- Ti diffusion along the coincidence interface between Ir (111) and the O-terminated (0001) face of α-quartz SiO₂, lattices matched 13:4 by surface cells, in-plane rotation 13.9°, SiO₂ lattice strained to fit by -0.4% and -0.4%: DFT (r2SCAN) (remark: this method missed its lab check; an idealized interface) migration barrier of the pair of substitutional Ti and a vacancy on Ir sites (along [-101]) 2.60 eV, migration barrier of the pair of substitutional Ti and a vacancy on Ir sites (along [1-21]) 2.60 eV, migration barrier of the Ti interstitial or interstitialcy (along [-101]) 2.15 eV, migration barrier of the Ti interstitial or interstitialcy (along [1-21]) 2.15 eV